First-principles data

hexagonal SnZr2N (space group P63/mmc) | DFT-r2SCAN | crystallographic density Dx 7.57 g/cm^3 | E_compound − E_competing phases 48 meV atom⁻¹ | cohesive energy Ec 6.08 eV atom⁻¹ | N(EF) 0.42 per eV per atom